First-principles data

Co2Ni3Cu2 (space group R3m, No. 160); PW91; net magnetization: 0.72 μB/atom